r2SCAN predicts that Pt7ZnBi2P2 (I4/mmm) has an electron occupation of the 6p subshell per bismuth atom of 3.0, a normalized first moment of the occupied Bi 6p projected density of states about EF of -3.50 eV, an electron occupation of the 3p subshell per phosphorus atom of 3.5 and a normalized first moment of the occupied P 3p projected density of states about EF of -4.84 eV.
r2SCAN gives BaCaSi2 (Pmc2_1) an electron occupation of the 5p subshell per barium atom of 6.0, a normalized first moment of the occupied Ba 5p projected density of states about EF of -13.93 eV, an electron occupation of the 3p subshell per silicon atom of 3.6 and a normalized first moment of the occupied Si 3p projected density of states about EF of -2.63 eV.
r2SCAN+rVV10 gives Tl3SeI (P6_3/mmc) an electron occupation of the 6s subshell per thallium atom of 1.8, a Tl 6s-band center vs. VBM (occupied states) of -4.65 eV, an electron occupation of the 6p subshell per thallium atom of 1.1, an electron occupation of the 4p subshell per selenium atom of 4.5, a Se 4p-band center vs. VBM (occupied states) of -1.99 eV and an electron occupation of the 5p subshell per iodine atom of 5.3.
r2SCAN gives Sr2CaTi3O9 (P4/mmm) an electron occupation of the 3d subshell per titanium atom of 2.0, a Ti 3d-band center vs. VBM (occupied states) of -3.49 eV, an electron occupation of the 2p subshell per oxygen atom of 5.1 and an O 2p-band center vs. VBM (occupied states) of -2.37 eV.